Calculated properties

- a shorted capacitor of polar (Pca21) Hf0.5Zr0.5O2 (111) between Ru(0001) electrodes, 6 cation planes thick, ordered alloy, hcp Ru strained to fit the film, abrupt single-domain model, polarization counted from cubic fluorite, with Sc in place of all the outermost cations and 1/2 O removed for each outermost cation at its top interface: LDA on r2SCAN+rVV10 geometries (remark: not checked against measurements; such voltages were far off in lab checks, mostly with the wrong sign) Vbi at D = 0 (top electron barrier minus bottom) 0.24 V
- Mo/o-Hf₀.₅Zr₀.₅O₂/Mo stack in short circuit ((001)-oriented Pca2_1 film, (110)-oriented metal), 8 cation planes thick, ordered alloy, bcc Mo strained to fit the film, abrupt single-domain model, polarization counted from cubic fluorite, with 1/2 O removed and 1/2 F added for each outermost cation at its top interface: LDA on r2SCAN+rVV10 geometries (remark: not checked against measurements; such voltages were far off in lab checks, mostly with the wrong sign) Vbi at D = 0 (top electron barrier minus bottom) 0.01 V
- slab of Pca2_1 Hf₀.₅Zr₀.₅O₂(111) in contact on both sides with the (111) surface of short-circuited iridium electrodes, 6 cation planes thick, ordered alloy, fcc Ir strained to fit the film, abrupt single-domain model, polarization counted from cubic fluorite, with 1/2 O removed and 1/2 N added for each outermost cation at its top interface: PBEsol on r2SCAN+rVV10 geometries (remark: not checked against measurements; such voltages were far off in lab checks, mostly with the wrong sign) Vbi at D = 0 (top electron barrier minus bottom) -0.29 V
- Ru/o-HfO₂/Ru stack in short circuit ((111)-oriented Pca2_1 film, (0001)-oriented metal), 6 cation planes thick, hcp Ru strained to fit the film, abrupt single-domain model, polarization counted from cubic fluorite, with 1/2 O added for each outermost cation at its top interface: LDA on r2SCAN+rVV10 geometries (remark: not checked against measurements; such voltages were far off in lab checks, mostly with the wrong sign) Vbi at D = 0 (top electron barrier minus bottom) 0.38 V
- short-circuited TiN(111)/Hf₀.₅Zr₀.₅O₂(001)/TiN(111) capacitor with a polar Pca2_1 film and Ti-terminated electrodes, 8 cation planes thick, ordered alloy, rock-salt TiN strained to fit the film, abrupt single-domain model, polarization counted from cubic fluorite, with 1 O added for each outermost cation at its top interface: LDA on r2SCAN+rVV10 geometries (remark: not checked against measurements; a band edge is near the Fermi level in r2SCAN+rVV10, so carriers may spill into the film; electrons in the film probably pin an interface's barrier; such voltages were far off in lab checks, mostly with the wrong sign) Vbi at D = 0 (top electron barrier minus bottom) 0.37 V
- W/o-Hf₀.₅Zr₀.₅O₂/W stack in short circuit ((001)-oriented Pca2_1 film, (110)-oriented metal), 8 cation planes thick, ordered alloy, bcc W strained to fit the film, abrupt single-domain model, polarization counted from cubic fluorite, with Hf in place of all the outermost cations at its top interface: LDA on r2SCAN+rVV10 geometries (remark: not checked against measurements; such voltages were far off in lab checks, mostly with the wrong sign) Vbi at D = 0 (top electron barrier minus bottom) -0.05 V
- a shorted capacitor of polar (Pca21) HfO2 (001) between Mo(110) electrodes, 8 cation planes thick, bcc Mo strained to fit the film, abrupt single-domain model, polarization counted from cubic fluorite, with 1/2 O added for each outermost cation at its top interface: RPBE on r2SCAN+rVV10 geometries (remark: not checked against measurements; such voltages were far off in lab checks, mostly with the wrong sign) Vbi at D = 0 (top electron barrier minus bottom) -0.35 V